## C2/m β-Ga2O3 with 4.17% Se-for-Ga substitution (1.6×10²¹ dopants per cm³), charge-neutral periodic doping, site bonded to 4 oxygen atoms, cell fixed to the undoped r2SCAN lattice, dopant site symmetry m, no spin-orbit interaction
TASK on r2SCAN geometries results
remark: not checked against measurements; another form is close in energy, and other methods may prefer it
mean energy of the majority-spin Se p level in the conduction band (above the valence band edge): 5.32 eV
bottom of the majority-spin Se p level in the conduction band (above the valence band edge): 4.94 eV
top of the majority-spin Se p level in the conduction band (above the valence band edge): 5.75 eV
filling of the majority-spin Se p level in the conduction band: 0.0 %
share on Se of the majority-spin Se p level in the conduction band: 42 %